DFT results

r2SCAN meta-GGA gives a neutral Ti-on-Hf antisite in Hf2Ti4In2C (I4/mmm) (36-atom cell, from the pure elements) a ΔEf of 0.00 eV.
DFT-LDA predicts that a V_W⁰ center (site 2 of 2) in CuInO8W2 (No. 3) (vs. pure elements, 24 atoms/cell) (remark: doubtful: it includes the strain energy of another functional's geometry) has a ΔEf of 13.40 eV.
HSE06 hybrid DFT predicts that a neutral Ir vacancy in V2IrC (P63/mmc) (32-atom cell, from the pure elements) (remark: doubtful: it includes the strain energy of another functional's geometry) has a ΔEf of 3.49 eV.
r²SCAN+SOC predicts that a V_Hf⁰ center (site 2 of 4) in C7Hf4Zr3 (No. 160) (vs. pure elements, 42 atoms/cell) (remark: doubtful: it includes the strain energy of another functional's geometry) has a ΔEf of 9.88 eV.
HSE06 hybrid DFT gives a V_C⁰ center (site 1 of 4) in C7Hf6Nb (No. 166) (vs. pure elements, 42 atoms/cell) (remark: doubtful: it includes the strain energy of another functional's geometry) a ΔEf of 0.47 eV.
SevenNet-l3i5 (machine-learned potential) gives a V_Te⁰ center (next to 3 Be and 1 Zn) in Be3HgTe6Zn2 (No. 156) (vs. pure elements, 36 atoms/cell) a ΔEf of 3.04 eV.
SCAN+rVV10 gives a V_Cr⁰ center in AlCr4Te8 (No. 216) (vs. pure elements, 26 atoms/cell) (remark: doubtful: it includes the strain energy of another functional's geometry) a ΔEf of 2.48 eV.
r²SCAN+rVV10 predicts that an Al_Cr⁰ center in AlCrGa2O6 (No. 146) (vs. pure elements, 40 atoms/cell) has a ΔEf of -2.25 eV.
HSE06 hybrid DFT predicts that a Co_Rh⁰ center (next to 6 La and 1 Pt) in CoLa6PtRh2 (No. 146) (vs. pure elements, 30 atoms/cell) (remark: doubtful: it includes the strain energy of another functional's geometry) has a ΔEf of 2.50 eV.
DFT (PBEsol) gives a Sb_i⁰ center in Co2Sb3 (No. 167) (30-site supercell, μ_Co at the Co-rich limit) a ΔEf of 3.00 eV.
HSE06 hybrid DFT gives a V_Al⁰ center (site 1 of 3) in Al3In4Sb7 (No. 8) (vs. pure elements, 42 atoms/cell) (remark: doubtful: it includes the strain energy of another functional's geometry) a ΔEf of 3.19 eV.
DFT-LDA gives a P_In⁰ center (site 5 of 7) in As4In7N2P (No. 44) (vs. pure elements, 28 atoms/cell) (remark: doubtful: it includes the strain energy of another functional's geometry) a ΔEf of 0.44 eV.